Simulation summary

DFT-PBEsol gives TiNbO4 (I-4m2) a magnetic moment of 0.11 Bohr magnetons per atom.
DFT-PBE predicts that Cl incorporated on the Se sublattice in SnSiS2Se2 (C2) (with 25% chlorine) has a calculated gap between the highest occupied and lowest unoccupied levels of 0.073 eV.
DFT-PBEsol predicts that FeB-type ZrSi (010) (9.4 Å thin film) has a vacuum work function of 3.59 eV.
DFT-HSE06 gives AgAlSSe (010) (Cc) (8.2 Å thin film) an ionization potential (IP) of 6.43 eV.